Computed values

Within PBE0-D3(BJ)//ωB97X-D3(BJ), the gas-phase dissociation GePhCl3 → GePhCl2 + Cl (remark: not checked against measurements) is found to have a BDE at 0 K of 3.91 eV.
the gas-phase dissociative ionization e⁻ + MnH(CO)4 → Mn(CO)4⁺ + H + 2 e⁻ was studied in ωB97M-V//ωB97X-D3(BJ) (remark: not checked against measurements; a ground state's spin is unsure), where its thermochemical threshold at 0 K equals 9.35 eV.
Within a mean-field microkinetic model on RPBE//rev-vdW-DF2 (worse than guessing on published processes), thermal ALD of IrSi on Si-terminated IrSi(011) (axes b < a < c) from Ir(CH2CHCH2)(CO)3, then SiH4 (doses: 10 Pa for 2 s then 100 Pa for 10 s, with 5 s purges) (remark: this model missed its lab check; growth from the precursor alone may be false; the model has no sink for the precursor's carbon, so any that stays limits growth; unlimited, CVD-like growth from an endless supply of gas, with solid C favoured) is found to have a net Ir atom uptake per ALD cycle at 400 °C of 350 atoms/nm² and a net Si atom uptake per ALD cycle at 400 °C of 430 atoms/nm².
Within LAK on r2SCAN geometries, a Ga atom (bonded to 4 O; to 5 O without the defect; 3.79 Å from the defect) at an O vacancy holding one H (charge +1; as H on metal; the missing O was bonded to 2 Ga and 1 Zn; nearest metals Ga at 2.0 Å, Ga at 2.0 Å, Zn at 2.9 Å, Ga at 3.2 Å and Ga at 3.3 Å) in amorphous multicomponent oxide with In, Ga and Zn cations in a mole ratio of 1:3:2 (remark: such values missed their lab check; a learned potential made the glass) is found to have a nuclear quadrupole coupling constant C_Q of ⁷¹Ga of 25.2 MHz.
the aqueous cleavage of the Ge-H bond of GeH(SiH3)2-H (a cluster model of SiGe) by OH⁻ (3 further explicit waters, etchant at 1 mol/L, direct path with no adduct) was studied in r2SCAN-D4/SMD//B3LYP-D4 (remark: this method missed its lab check; the change with temperature is unreliable; ωB97M-V's barriers for Ge and SiGe are far above those from measured etch rates), where its log10 of the per-bond transition state theory rate in s⁻¹ at 80 °C in 1 M etchant equals -5.2.
Within r2SCAN-D4/SMD//B3LYP-D4, the aqueous reaction HCl + Al(OH)2(OAl(OH)2(H2O))(H2O) → AlCl(OH)2(H2O) + Al(OH)3(H2O) (undissociated molecules at 1 mol/L in pure water, no explicit solvent) (remark: checked against only a few measurements) is found to have a Gibbs free energy of reaction at 25 °C of 5.1 kJ mol⁻¹.
formation of the WO⁻ product ion from gas-phase WO(OH)⁻ by OH loss was studied in ωB97M-V//ωB97X-D3(BJ) (remark: not checked against measurements; a ground state's spin is unsure), where its dissociation energy at 0 K equals 5.32 eV.
Within LC-ωPBE-D3(BJ)/SMD//B3LYP-D4, the aqueous cleavage of the Ge-O bond of GeF3-OSiH3 (a cluster model of SiGe's oxide) by H2O2 (keeping its O-O bond) (3 further explicit waters, etchant at 1 mol/L, associative path) (remark: this method missed its lab check; the change with temperature is unreliable) is found to have a log10 of the per-bond transition state theory rate in s⁻¹ at 80 °C in 1 M etchant of 5.3.
Within r2SCAN ΔSCF, a C atom occupying an O lattice site in α-Al2O3 (R-3c) (charge +2, atom: Al with 5 O at 1.78 to 2.01 Å and 1 C at 2.06 Å, 2.0 Å from the defect) (remark: such values missed their lab check, which had only other elements) is found to have an Al 2p XPS chemical shift relative to the defect-free host of 0.74 eV, an initial-state term of ΔEB(Al 2p) (defective minus perfect crystal) of 0.93 eV and a core-hole screening component of the aluminum 2p XPS chemical shift vs. the defect-free crystal of -0.19 eV.
One Ar atom in organosilicate glass (SiCOH) with CH3/Si = 2/3 (Si27C18O45H54 model) (lowest-energy site in one cell, centered 3.14 Å from the nearest atom of the pristine glass, shortest contact Ar–H 3.19 Å) was studied in PBE0-D3(BJ) on r2SCAN+rVV10 geometries (remark: not checked against measurements; the glass is a bond-switching model), where its E_sol (vs. free gas, < 0 if bound) equals -0.20 eV.
Within LAK on r2SCAN geometries, an O atom (bonded to 3 Ga at 1.86 to 1.94 Å) in amorphous InGaO_x (In/Ga = 1/2) (melt-quench model no. 2, without defects) (remark: such values missed their lab check; a learned potential made the glass) is found to have a ¹⁷O quadrupole coupling C_Q (eQV_zz/h) of 4.89 MHz.
surface-bound CN on (210)-oriented TiSi (silicon termination, axial lengths b < c < a) was studied in RPBE//rev-vdW-DF2 (remark: the same calculation in rev-vdW-DF2 missed its lab check), where its formation energy taking CH4(g), NH3(g) and H2(g) as reference states equals 2.68 eV.
A C atom (bonded to 2 H, N and C) of intact adsorbed BuNH2 on H-covered Ru(0001) (θ = 1 ML, fcc sites) (0.99 nm⁻² coverage) was studied in r2SCAN+rVV10, where its smallest bond length d(C–H) equals 1.09 angstrom, its largest bond length d(C–H) equals 1.10 angstrom, its C–N bond length equals 1.48 angstrom, its C-C bond distance equals 1.52 angstrom and its vertical distance above the highest heavy atom of the adsorbate-free surface equals 3.5 angstrom.
Within HSE06 ΔSCF on r2SCAN+rVV10 geometries, a C atom (in C2H5; bonded to 3 H and C) of reacted AlEt3 (split into C4H10Al (on O) and C2H5 (on Ga)) on a-InGaZnO4 (6.9 OH/nm²) (0.86 nm⁻² coverage) (remark: its lab check passed, but had no case like this; one small patch, and a learned potential made the glass; the surface is metastable, as it has a lower form; other products may be lower) is found to have a binding energy Eb of the carbon 1s level with respect to the vacuum level of the surface without adsorbates (calibrated to one measured line) of 289.73 eV.
Within scalar-relativistic MP2, a pair of neutral N and Na atoms in vacuum (lowest-energy state found, with respect to the isolated atoms) (remark: not checked against measurements) is found to have a pair interaction energy at an interatomic distance of 1.3 Å of 6.951 eV, a pair interaction energy at an interatomic distance of 1.4 Å of 4.857 eV, a pair interaction energy at an interatomic distance of 1.5 Å of 2.774 eV, a pair interaction energy at an interatomic distance of 1.6 Å of 1.408 eV and a pair interaction energy at an interatomic distance of 1.8 Å of 0.026 eV.
Within RPBE-D3//r2SCAN+rVV10, SiMeCl3 adsorbed on hydroxylated monoclinic ZrO2(-111), with 4.5 bridging OH per nm² (coverage 0.75 per nm², reacted: split into SiCH3Cl2 (on O and Zr) and Cl (on Zr), 1 Si-Cl bond opened) (remark: not checked against measurements; other products may be lower) is found to have an energy of reactive adsorption from the gas phase, negative for exothermic adsorption of -1.96 eV.